DFT results

compound & symmetry & theory & remark & heat of formation [eV/atom] \\
\hline
SrHfPd2 & P4/mmm & TM & doubtful: it includes the strain energy of another functional's geometry & -0.52 \\